{"formula": "α-cristobalite SiO2(101) with 4.9 single silanols per nm²", "case": "C atom (in a molecule with no bond to the surface; bonded to 2 H and 2 C; one of 2 alike) of intact adsorbed 3-hexyne, coverage 0.61 per nm²", "xc": "r2SCAN+rVV10", "d_min(C–H) [Å]": 1.09, "longest C-H bond distance [Å]": 1.10, "shortest C–C bond [Å]": 1.46, "longest C–C bond [Å]": 1.53, "height z (z = 0 at the top heavy atom of the adsorbate-free surface) [Å]": 1.6}